First-principles data

crystal & space group & functional & remark & energy of formation [eV per atom] \\
\hline
rhombohedral Fe$_{2}$BiTiO$_{6}$ & R3 & DFT (r2SCAN) & not the ground state; doubtful: it includes the strain energy of another functional's geometry & -2.0 \\
trigonal Zn$_{2}$PI & P3m1 & r²SCAN+D3(BJ) & - & -0.4 \\